Simulation summary

gas-phase ligand-exchange reaction NbCl5 + Ga(CH3)3 → Nb(CH3)Cl4 + Ga(CH3)2Cl by r2SCAN-D4//ωB97X-D3(BJ) (remark: not checked against measurements) → enthalpy change of the reaction at 298 K -25.8 kJ mol⁻¹
wurtzite AlN with Mg on 8.33% of the cation sites and Hf on 8.33% of the cation sites, (0001) film at +1% biaxial strain, one quasi-random Al40Mg4Hf4N48 cell, lowest unconstrained path found for polarization reversal in 48 formula units by r2SCAN+rVV10 → saddle-point volume per cation site 22.08 Å³, lattice parameter ratio c/a of the transition-state structure 1.552, calculated energy band gap (at the transition state) 2.91 eV
the first intermediate in the aqueous cleavage of the Si-N bond of Si(OH)2F-NHSiH3 (a cluster model of silicon nitride) by F⁻ with NH4⁺, 3 further explicit waters, etchant at 1 mol/L, its parts already together, associative path; at this point: adduct by B3LYP-D4/C-PCM → Si(central)–N(leaving) bond length 1.750 angstrom
(101) face of α-cristobalite (SiO2) bearing 4.9 single silanols (≡Si–OH) per square nanometre, reaction O-Si(SiCl3)Cl2* + H2 → O-SiH(SiCl3)Cl* + HCl (co-reactant's ligand exchange; following O-H* + Si2Cl6 → O-Si(SiCl3)Cl2* + HCl; the grafted Si is bonded to one O of the surface; SiCl3 = trichlorosilyl), cell area 1.63 nm² by r2SCAN+rVV10 → saddle-point distance R(H···Cl) of the bond formed in the reaction 1.85 angstrom, saddle-point distance R(Si···H) of the bond formed in the reaction 1.74 angstrom, H-H distance at the transition state (a bond that the reaction breaks) 0.85 Å, TS bond length of the scissile Si-Cl bond 2.65 angstrom, lower limit for the imaginary reaction-coordinate frequency of the activated complex 446 cm-1
Hf–O bond cleavage in HfF3-OHf(OH)3 (a cluster model of HfO2) by HF together with H3O⁺ in aqueous solution, pathway with the new ligand coordinating to the metal first, 3 additional explicit waters, preformed etchant complex at 1 mol/L by r2SCAN-D4/SMD//B3LYP-D4 (remark: this method missed its lab check; a structure keeps a stray imaginary mode; includes the metal's uptake of water; the metal may hold too few waters; forms with a further bridge, which can be much lower, were left out) → Gibbs free energy of the reactant complex relative to the separated reactants at 25 °C -149.8 kJ mol⁻¹
wurtzite gallium mononitride (P63mc), Fe-Be pair (Fe_{Ga}–Be_{i}), charge 0, Cs symmetry, local vibrational mode: the 2nd highest of 4 found about its light atoms by RPBE at r2SCAN's lattice (remark: may lie within the host's longitudinal optical band) → ω_harm 774 cm-1
fluorinated ZnO(10-10) surface of wurtzite, 11.9 F per nm², surface Zn atom (bonded to 2 F and O, and to Cl of the adsorbate; 0.1 Å below the adsorbate-free surface's top heavy atom; one of 2 alike) beside reacted SiHCl3 (split into Cl2HSi (on O) and Cl (on Zn)), at a coverage of 0.75/nm² by PBEsol ΔSCF on r2SCAN+rVV10 geometries (remark: its lab check passed, but had no case like this; the surface is metastable, as it has a lower form; its calibration, in a metal, may not carry over; other products may be lower) → Zn 2p3/2 BE (vs. E_vac of the adsorbate-free surface, one-point calibration to experiment) 1028.51 eV
COOH/Rh(111) precovered with hfac at a density of 1.3 nm⁻², 1.57 nm² cell, hfac: hexafluoroacetylacetonate by optB88-vdW//rev-vdW-DF2 (remark: the same calculation in rev-vdW-DF2 missed its lab check on clean surfaces) → formation energy (gas-phase references: H2O, CH4, H2) 0.86 eV
reaction MoO2I2 + (CH3)2NNH2 → MoO2(CH3N(CH3)NH)I + HI in the gas phase by PBE0-D3(BJ)//ωB97X-D3(BJ) (remark: the same calculation in ωB97M-V missed its lab check on transition metals' reaction enthalpies) → enthalpy change of the reaction at 298 K -3.0 kJ mol⁻¹
amorphous Ga-Zn oxide (Ga:Zn = 5:1), O atom (bonded to 3 Ga at 1.83 to 1.91 Å), defect-free, quenched sample 5 by r2SCAN with semicore states (remark: such values missed their lab check; a learned potential made the glass) → ¹⁷O NMR quadrupolar coupling parameter C_Q 5.55 MHz
amorphous In-Ga-Zn oxide (In:Ga:Zn = 1:4:1), O atom (bonded to 1 In and 2 Ga; 3.71 Å from the defect) at interstitial H (charge +1; as a hydroxyl; nearest metals Ga at 2.4 Å, Ga at 2.4 Å, Zn at 2.4 Å, Ga at 2.8 Å and Zn at 3.1 Å) by DFT (r2SCAN) (remark: not checked against measurements; a learned potential made the glass; without the cell's charged background, about 0.2 eV higher per unit of positive charge; with the core hole its sign may differ) → initial-state O 1s binding energy relative to the average for oxygen in the defect-free film 0.54 eV, initial-state chemical shift of the O 1s XPS binding energy from the same atom's defect-free value 0.39 eV
HfO2 (Pca21), N on O's site next to Sc on Hf's site, charge +3, spin 1/2, on the O site with 3 Hf at a mean 2.10 Å, about C1 symmetry, nucleus: O with 1 N at 1.34 Å, 1 Sc at 2.14 Å and 2 Hf at 2.36 to 2.81 Å, 1.34 Å from the atom with the most spin by hybrid DFT (HSE06) (remark: the electron may be partly the host's own) → ¹⁷O principal hyperfine coupling constant (smallest in magnitude) 14.1 MHz, intermediate-magnitude principal value of the ¹⁷O hyperfine tensor 16.4 MHz, ¹⁷O A-tensor eigenvalue of largest magnitude -90.9 MHz, core spin-polarisation contribution to A_iso(¹⁷O) 27.6 MHz